DFT results

Formula; Symmetry; System; Functional; D(E) averaged from about 0.2 eV below to about 0.2 eV above EF [states/eV per atom]; Spin polarisation of the electronic states near the Fermi level [%]; Maximum local spin moment [Bohr magnetons]
AlAuMn2; Pmmm; (1 1 0) face, 9.0 Å thick layer; DFT-PBE; 0.840; -53.36; 3.413